DFT results

Task: estimate the DFT (PBE) result for GaAlAsSb (Pmm2, #25).
Answer: average volume per atom 26.8 Å³ per atom

Q: What does DFT (PBE) give for Co2ZrSi2 (Fmmm, #69)?
A: The average volume per atom is 13.5 Å³ per atom.